First-principles data

the reaction Al(C2H5)(dmap)* → Al(C2H5)* + dmap* on Al-terminated Ni2Al3(10-11), dmap: 1-dimethylamino-2-propoxide by RPBE//rev-vdW-DF2 (remark: DFT didn't follow the whole path) -> ETS − EIS, with the adsorbed reactant as initial state 0.82 eV
the reaction CCHCHCHCHCC* → CHCHCHC* + CHCC* on Al/Cu-terminated θ-CuAl2(101) by optB88-vdW//rev-vdW-DF2 (remark: the same calculation in rev-vdW-DF2 missed its lab check; the surface itself rearranges; the barrier may be far too high, as the path may not begin at the reactant's lowest pose) -> ETS − EIS, with the adsorbed reactant as initial state 1.27 eV
reaction Ti(CH3)2Cp2* → Ti(CH2)(CH3)Cp2* + H* on Si-terminated C54-TiSi2(111) precovered with 5.5 I per nm², periodic surface cell of 1.82 square nanometres by RPBE//rev-vdW-DF2 (remark: the surface itself rearranges; the layer rearranges into a higher form than its reference, and a lower one may exist; the reactant is unbound in this method, so this means little) -> ETS − EIS, with the adsorbed reactant as initial state 2.34 eV
O2* → 2 O* on PF3-precovered Rh(111) (3.0 PF3/nm²), periodic surface cell of 1.01 square nanometres by rev-vdW-DF2 (remark: this method missed its lab check on clean surfaces' barriers) -> ETS − EIS, with the adsorbed reactant as initial state 0.09 eV, activation barrier for the back reaction starting from separately adsorbed products 2.71 eV, difference in gas-referenced transition-state energy between the covered and clean surfaces (covered − clean) 0.01 eV
the reaction AlH3(N(CH3)3)* → AlH2(N(CH3)3)* + H* on Mo(110) precovered with 2.9 (CH3)3CN per nm², 1.75 nm² cell by RPBE//rev-vdW-DF2 (remark: it may split as it lands) -> ETS − EIS, with the adsorbed reactant as initial state 0.18 eV
the reaction AlH(CH3)2* → AlH(CH3)* + CH3* on Al/Ir-terminated IrAl(110) precovered with 2.9 CH2CHCH2 per nm², 1.02 nm² cell by rev-vdW-DF2 (remark: this method missed its lab check on clean surfaces' barriers; the barrier may be far too high, as the path may not begin at the reactant's lowest pose) -> ETS − EIS, with the adsorbed reactant as initial state 1.18 eV, energy of the activated complex relative to the reactant in the gas phase -1.67 eV, difference in gas-referenced transition-state energy between the covered and clean surfaces (covered − clean) 0.82 eV
Ta(CH3OH)(CH3O)3(NH)* → Ta(CH3O)3(NH)* + CH3OH* on the N-terminated ε-TaN(10-11) surface by r2SCAN+rVV10//rev-vdW-DF2 (remark: the same calculation in rev-vdW-DF2 missed its lab check) -> ETS − EIS, with the adsorbed reactant as initial state 0.38 eV
the reaction Ru(CH3)Cp(CO)2* → RuCp(CO)2* + CH3* on Ru(0001) precovered with 6.3 CH3 per nm², 1.59 nm² cell by RPBE//rev-vdW-DF2 (remark: the layer rearranges into a higher form than its reference, and a lower one may exist; the search may have missed a lower arrangement of the layer; the reactant is unbound in this method, so this means little) -> ETS − EIS, with the adsorbed reactant as initial state 0.83 eV
cyclo[C(O)CCCHCHCH](ads) → CCCHCHCHCO(ads) on Ir(100) by rev-vdW-DF2 (remark: this method missed its lab check) -> ETS − EIS, with the adsorbed reactant as initial state 0.74 eV
the reaction Hf(NH3)Cp2* → Hf(NH3)(Cp)* + (Cp)* on Hf/N-terminated HfN(100) by RPBE//rev-vdW-DF2 (remark: the barrier may be far too high, as the path may not begin at the reactant's lowest pose) -> ETS − EIS, with the adsorbed reactant as initial state 0.34 eV
the reaction Co(CO)4* → Co(CO)3* + CO* on Al/Co-terminated CoAl(110) precovered with 2.2 CH3CH(CH2)CH3 per nm², 0.91 nm² cell by optB88-vdW//rev-vdW-DF2 (remark: the same calculation in rev-vdW-DF2 missed its lab check on clean surfaces' barriers; it may split as it lands) -> ETS − EIS, with the adsorbed reactant as initial state 0.04 eV
reaction Ni(Cp)* → Ni(cyclo[CCHCHCHCH])* + H* on Si-terminated NiSi2(111) precovered with 15.6 Ni per nm², periodic surface cell of 1.15 square nanometres by rev-vdW-DF2 (remark: this method missed its lab check on clean surfaces' barriers) -> ETS − EIS, with the adsorbed reactant as initial state 0.93 eV, activation barrier for the back reaction starting from separately adsorbed products 0.14 eV
the reaction SiIN(C(CH3)(NCH3))(CH3)* → Me-amd* + SiI* on Co/Si-terminated CoSi2(110), Me-amd: N,N'-dimethylacetamidinate by rev-vdW-DF2 (remark: this method missed its lab check) -> ETS − EIS, with the adsorbed reactant as initial state 0.29 eV
reaction Hf(CH3O)(MeCp)2(CH2)* → Hf(CH3O)(MeCp)2* + CH2* on Si-terminated HfSi(210) (axes b < c < a) by r2SCAN+rVV10//rev-vdW-DF2 (remark: the same calculation in rev-vdW-DF2 missed its lab check) -> ETS − EIS, with the adsorbed reactant as initial state 1.24 eV
the reaction Si3H8* → SiH3SiH2* + SiH3* on Si-terminated tetragonal MoSi2(112) precovered with 5.6 I per nm², 1.24 nm² cell by RPBE//rev-vdW-DF2 (remark: the surface itself rearranges; the barrier may be far too high, as the path may not begin at the reactant's lowest pose; the layer rearranges into a higher form than its reference, and a lower one may exist; the search may have missed a lower arrangement of the layer; only an estimate, as no saddle converged; the reactant is unbound in this method, so this means little) -> ETS − EIS, with the adsorbed reactant as initial state 3.85 eV
decomposition of Ta(CH3)3Cl2* to Ta(CH2)(CH3)2Cl2* + H* over silicon-terminated TaSi2(10-12) with preadsorbed iodine (6.5 atoms/nm²), periodic surface cell of 1.53 square nanometres by optB88-vdW//rev-vdW-DF2 (remark: the same calculation in rev-vdW-DF2 missed its lab check on clean surfaces' barriers; the surface itself rearranges; an adsorbed state may be short-lived; the layer rearranges into a higher form than its reference, and a lower one may exist; the search may have missed a lower arrangement of the layer) -> ETS − EIS, with the adsorbed reactant as initial state 2.46 eV
SiCl4* → SiCl3* + Cl* step on PtSi(011) with Si termination, axes b < a < c, and 10.1 Pt per nm² preadsorbed, periodic surface cell of 1.58 square nanometres by r2SCAN+rVV10//rev-vdW-DF2 (remark: the same calculation in rev-vdW-DF2 missed its lab check on clean surfaces' barriers) -> ETS − EIS, with the adsorbed reactant as initial state 0.22 eV, energy of the activated complex relative to the reactant in the gas phase -0.59 eV
the reaction Al(hfac)Cl2* → AlCl2* + hfac* on Al/Cu-terminated η2-CuAl(001) (axes b < c < a), hfac: hexafluoroacetylacetonate by optB88-vdW//rev-vdW-DF2 (remark: the same calculation in rev-vdW-DF2 missed its lab check) -> ETS − EIS, with the adsorbed reactant as initial state 1.49 eV, energy of the activated complex relative to the reactant in the gas phase -1.93 eV
AlClF(a) → AlCl(a) + F(a) on RuAl(110)-Al/Ru by optB88-vdW//rev-vdW-DF2 (remark: the same calculation in rev-vdW-DF2 missed its lab check) -> ETS − EIS, with the adsorbed reactant as initial state 0.57 eV
the reaction Ni(tmeda)Cl2* → Ni(CH3N(CH3)CH2CHN(CH3)CH3)Cl2* + H* on Al/Ni-terminated NiAl(110) precovered with 21.9 Ni per nm², 1.64 nm² cell, tmeda: tetramethylethylenediamine by r2SCAN+rVV10//rev-vdW-DF2 (remark: the same calculation in rev-vdW-DF2 missed its lab check on clean surfaces' barriers; may include the slab's own magnetism; the program warned about an electronic state; an adsorbed state may be short-lived; the barrier may be too low, as DFT didn't follow the whole path; may be bound too weakly, as this method favours another spin) -> ETS − EIS, with the adsorbed reactant as initial state 1.20 eV
reaction AlH3(N(CH3)3)* → AlH2(N(CH3)3)* + H* on Al-terminated Al3Ti(110) precovered with 6.4 I per nm², periodic surface cell of 1.4 square nanometres by optB88-vdW//rev-vdW-DF2 (remark: the same calculation in rev-vdW-DF2 missed its lab check on clean surfaces' barriers; an adsorbed state may be short-lived; the layer has a lower arrangement that the search missed) -> ETS − EIS, with the adsorbed reactant as initial state 0.16 eV
the reaction SiHCl3* → SiCl3* + H* on Ni/Si-terminated NiSi(111) precovered with 8.6 CO per nm², 1.16 nm² cell by rev-vdW-DF2 (remark: this method missed its lab check on clean surfaces' barriers; the surface itself rearranges) -> ETS − EIS, with the adsorbed reactant as initial state 1.92 eV, energy of the activated complex relative to the reactant in the gas phase 1.54 eV, difference in gas-referenced transition-state energy between the covered and clean surfaces (covered − clean) 1.65 eV
F elimination from adsorbed SiClF2 to adsorbed SiClF on Si-terminated ZrSi2(021) (lattice axes c < a < b) by RPBE//rev-vdW-DF2 -> ETS − EIS, with the adsorbed reactant as initial state 1.21 eV
elementary step SiH2I2* → SiHI2* + H* on the Co/Si-terminated CoSi(100) surface precovered by 1.3 iPr-amd nm⁻², 1.56 nm² cell, iPr-amd: N,N'-diisopropylacetamidinate by r2SCAN+rVV10//rev-vdW-DF2 (remark: the same calculation in rev-vdW-DF2 missed its lab check on clean surfaces' barriers; the slab's lower magnetic state isn't used) -> ETS − EIS, with the adsorbed reactant as initial state 0.22 eV, energy of the activated complex relative to the reactant in the gas phase -2.16 eV
reaction ScCp2Cl* → ScCp2* + Cl* on Al/Sc-terminated Al3Sc(111) precovered with 10.3 H per nm², periodic surface cell of 2.03 square nanometres by rev-vdW-DF2 (remark: this method missed its lab check on clean surfaces' barriers) -> ETS − EIS, with the adsorbed reactant as initial state 0.57 eV, difference in gas-referenced transition-state energy between the covered and clean surfaces (covered − clean) 0.58 eV
SiHCl3(ads) → SiCl3(ads) + H(ads) on Si-terminated RhSi(011), MnP structure with axes b < a < c, at an Cl precoverage of 7.6 nm⁻², periodic surface cell of 1.58 square nanometres by r2SCAN+rVV10//rev-vdW-DF2 (remark: the same calculation in rev-vdW-DF2 missed its lab check on clean surfaces' barriers; the layer rearranges into a higher form than its reference, and a lower one may exist) -> ETS − EIS, with the adsorbed reactant as initial state 0.96 eV, energy of the activated complex relative to the reactant in the gas phase 0.62 eV
decomposition of SiH2Cl2* to SiHCl2* + H* over silicon-terminated Mo3Si(110) with preadsorbed bromine (7.4 atoms/nm²), periodic surface cell of 1.35 square nanometres by rev-vdW-DF2 (remark: this method missed its lab check on clean surfaces' barriers; the saddle has no imaginary mode on a rigid slab; the layer rearranges into a higher form than its reference, and a lower one may exist) -> ETS − EIS, with the adsorbed reactant as initial state 1.07 eV, energy of the activated complex relative to the reactant in the gas phase 0.76 eV